C15 GdIr₂ | DFT-r2SCAN | volume-specific absorption cross-section σ_abs/V of a small sphere in H₂O (400–700 nm) 11 μm²/μm³ | volume-specific absorption cross-section σ_abs/V of a small sphere in H₂O (700–1350 nm) 2.9 μm²/μm³